First-principles data

Q: What does evGW0@PBEsol give for the strontium yttrium telluride SrY2Te4 (space group Cmcm)?
A: The calculated largest energy gap near the Fermi level is 1.240 eV and the calculated energy gap between occupied and unoccupied states is 1.240 eV.

Q: What does DFT (r2SCAN) give for TiNb2Mn3 (space group P4/mmm) (remark: doubtful: it includes the strain energy of another functional's geometry)?
A: The enthalpy of formation is 0.0 eV per atom.

Q: What does HISS give for Br substituting for Pb (site 2 of 2) in Pb3O4 (space group Pbam) (1 in 12)?
A: The calculated largest energy gap near the Fermi level is 0.879 eV, the calculated energy gap between occupied and unoccupied states is 0.761 eV, the net spin magnetization integrated over the cell is 1 μB and the max. atomic spin moment ms is 0.208 μB.
When undoped Pb3O4 (red lead, P42/mbc) is measured, the band gap is 2.14 eV.

Q: What does LDA (VWN) give for delafossite PdCoO2?
A: The average DOS within approximately ±0.4 eV of the Fermi level is 0.375 states/eV per atom.